{"formula": "Al2Te2S", "sg": "Cc", "xc": "r2SCAN+rVV10", "calculated density [g/cm³]": 4.06, "E_coh per atom [eV per atom]": 3.82}
{"formula": "Li2MgGeS4", "sg": "I-4", "xc": "r²SCAN", "net magnetization [μB per atom]": 0.00}